{"formula": "tetragonal ordered PbSnS1.5Se0.5(110) surface", "sg": "P4mm", "case": "8.8 Å film", "xc": "r2SCAN", "VBM depth below vacuum [eV]": 4.3}
{"formula": "monoclinic Ca5ZnO6(010) surface", "sg": "C2/m", "case": "10.0 Å film", "xc": "PBEsol", "VBM depth below vacuum [eV]": 3.5}
{"formula": "orthorhombic ordered Hg0.25Zn0.75S0.25Te0.75(010) surface", "sg": "Amm2", "case": "21.2 Å film", "xc": "mBEEF", "VBM depth below vacuum [eV]": 5.6}
{"formula": "monoclinic RhSbS3", "sg": "P21/m", "case": "two-dimensional (2D) nanosheet, 1 layer", "xc": "HISS", "VBM depth below vacuum [eV]": 5.9}
{"formula": "cubic K2MnH6(110) surface", "sg": "Fm-3m", "case": "5.7 Å film", "xc": "LDA", "VBM depth below vacuum [eV]": 5.7}
{"formula": "monoclinic BeZnS2(11-20) surface", "sg": "Cm", "case": "3.6 Å film", "xc": "LDA", "VBM depth below vacuum [eV]": 6.8}
{"formula": "ordered InSe0.75S0.25", "case": "gallium-on-indium substitution (site 1 of 4) in a sheet, 25% Ga", "xc": "r2SCAN+D4", "remark": "doubtful", "VBM depth below vacuum [eV]": 6.2}
{"formula": "monoclinic Zn2ZrF8(100) surface", "sg": "C2/m", "case": "9.4 Å film", "xc": "HSE06", "VBM depth below vacuum [eV]": 9.8}